First-principles data

IrAuF6 (space group R-3) was studied in DFT-PBEsol, where its ΔH_f equals -1.2 eV atom⁻¹.
Within r²SCAN+rVV10, Cl₈Hg₂In₂Pd (space group C2/m) is found to have a ΔH_f of -0.9 eV atom⁻¹.
Within DFT (r2SCAN), lithium niobate-type GeO₃Zn is found to have an optical absorption threshold at 10 per micron of 4.173 eV, an optical reflectivity at a wavelength of 589 nm of 12.43 %, an optical constant n at 589 nm of 2.089, an optical extinction coefficient at a wavelength of 589 nm of 0.000, an optical constant n at 193 nm of 2.267 and an optical extinction coefficient at a wavelength of 193 nm of 0.516.
Within PET-OMAD-S (machine-learned potential), Se₂Sn₄Te₃Zn (space group R3m) is found to have an elastic tensor component C11 of 27.99 GPa, an elastic tensor component C12 of 65.10 GPa, an elastic tensor component C13 of 35.10 GPa, an elastic tensor component C33 of 66.50 GPa and an elastic tensor component C44 of -0.54 GPa.
As₄La₅P (space group Immm) was studied in DFT-PBEsol, where its ΔH_f equals -1.5 eV atom⁻¹.
SiSn (space group P-4m2) was studied in DFT-PBEsol, where its elastic tensor component C33 equals 96.92 GPa, its elastic tensor component C44 equals 42.39 GPa, its ν (Hill average) equals 0.264, its Vickers hardness (empirical model) equals 5.184 GPa, its aggregate compressional wave velocity V_P equals 4.843 km/s and its speed of sound (shear waves, polycrystal) equals 2.741 km/s.
La₂NiSn (space group Pnma) was studied in HSE12s, where its computed electronic band gap equals 0.0 eV.
Pd₄SbSn (space group P4mm) was studied in DFT-PBEsol, where its mass per unit volume equals 10.61 g/cm^3, its average nearest-neighbor distance equals 2.638 Å, its a-axis lattice constant equals 3.971 Å, its cell parameter along the c axis equals 6.610 Å and its mean distance between the Pd site and its first-shell neighbors equals 2.832 Å.